First-principles data

compound  space group  system  method  core-electron binding energy (CEBE) measured from the VB top [eV]
M'-TaLuO4  -  O 1s level  HSE  526.48
ordered Ga0.875Al0.125As  F-43m  As 3d5/2 level  HSE  39.99